{"formula": "Ag2HgSiS4", "sg": "I-42m", "xc": "the study of doping limits (r2SCAN, against HSE06's band edges)", "n-type doping limit below the CBM [eV]": 0.45, "p-type pinning energy relative to the VBM [eV]": 0.35}
{"formula": "LiNbO3-type ZnSnO3", "sg": "R3c", "xc": "r2SCAN", "crystallographic density Dx [g cm⁻³]": 6.86, "E_hull (compound itself excluded from the hull) [meV per atom]": 32, "cohesive energy (E_coh) [eV atom⁻¹]": 4.39}
{"formula": "CuGe2", "sg": "Cmcm", "xc": "r2SCAN", "crystallographic density Dx [g cm⁻³]": 6.10, "E_hull (compound itself excluded from the hull) [meV per atom]": 209, "cohesive energy (E_coh) [eV atom⁻¹]": 3.68, "Fermi-level density of states [per eV per atom]": 0.24}
{"formula": "SrSnSe2", "sg": "Fd-3m", "xc": "r2SCAN+rVV10", "ΔEf [eV atom⁻¹]": -1.36}
{"formula": "BaLu2S4", "sg": "Pnma", "xc": "r2SCAN", "crystallographic density Dx [g cm⁻³]": 5.93, "E_hull (compound itself excluded from the hull) [meV per atom]": -76, "cohesive energy (E_coh) [eV atom⁻¹]": 5.65, "observed": "density 5.99 g/cm³ (CaFe2O4 type, X-ray density)"}
{"formula": "YTa3C4", "sg": "R-3m", "xc": "PBEsol", "calculated VBM–CBM gap [eV]": 0.00}
{"formula": "Be24C9N4", "sg": "I4/mmm", "xc": "HSE06", "calculated minimum vertical gap between the valence and conduction bands [eV]": 2.41}
{"formula": "Bi4CrWO12", "sg": "C2", "xc": "r2SCAN+U", "ΔEf [eV atom⁻¹]": -1.67}
{"formula": "CuZr2N2S2", "sg": "R3m", "case": "(0001) face", "xc": "r2SCAN", "surface energy γ [J/m2]": 0.74}
{"formula": "LiPt4Sn7", "sg": "P-43m", "case": "(111) face", "xc": "r2SCAN", "surface energy γ [J/m2]": 0.64}
{"formula": "CdSc2S4", "sg": "Fd-3m", "xc": "HSE06", "calculated minimum vertical gap between the valence and conduction bands [eV]": 1.96, "observed": "band gap 2.3 eV (spinel)"}
{"formula": "CuBe3AlO5", "sg": "P63mc", "case": "(11-20) face", "xc": "r2SCAN+U", "ionisation energy [eV]": 5.16}